Calculated properties

## α-Al2O3 in R-3c, (C_O–V_O) defect complex, C1-symmetric defect with net charge -1
RPBE at r2SCAN's lattice results
mean distance from C to 4 Al neighbours (for the defect's C): 1.878 Å